Simulation summary

When the gas-phase reaction GeCl2(NH3) → GeCl2 + NH3 is calculated with a collision-limit estimate on ωB97M-V//PBE0-D3(BJ) (remark: not checked against measurements), the log10 of an upper bound on the high-pressure rate constant in s⁻¹ at 200 °C is 7.8, the log10 of an upper bound on the high-pressure rate constant in s⁻¹ at 300 °C is 9.3 and the log10 of an upper bound on the high-pressure rate constant in s⁻¹ at 400 °C is 10.4.